Computed values

formula; space group; case; functional; remark; average ε∞; orientationally averaged refractive index in the long-wavelength limit; experiment
monoclinic CuBiO2; No. 11; (001) plane strained biaxially by -2.25%; PBEsol; doubtful; 7.457; 2.731; -
hexagonal ZnSe; No. 186; [11-20] axis strained by -2.4%, remaining dimensions unchanged; PBEsol; doubtful; 7.362; 2.713; unstrained ZnSe (F-43m): electronic permittivity 6.1 (300 K), refractive index 2.41 (at 10600 nm)
monoclinic MgHg2S3; No. 9; -; PBEsol; doubtful; 8.268; 2.876; -
Zn2SeTe; P-4m2; -; PBEsol; doubtful; 8.500; 2.916; -